Simulation summary

CaPt4In6 (space group I-42m) | DFT-r2SCAN | CIELAB lightness L*: 77 | a* value: -4 | CIELAB yellow-blue coordinate b*: -6 | CIELAB chroma C*: 7